First-principles data

monoclinic VZr₂NaF₁₁ [C2/m, no. 12], metal: Na by r2SCAN → reduction limit against Na 1.76 V, capacity for Na of the first step of reduction 77 mAh/g, oxidation limit against Na 2.47 V, capacity for Na of the first step of oxidation 58 mAh/g
tetragonal Na₃PO₄ [I4̄2d, no. 122], metal: Na, start: crystal by r2SCAN → reduction limit against Na 0.00 V, capacity for Na of the first step of reduction 0 mAh/g, capacity for Na of the first step of oxidation 163 mAh/g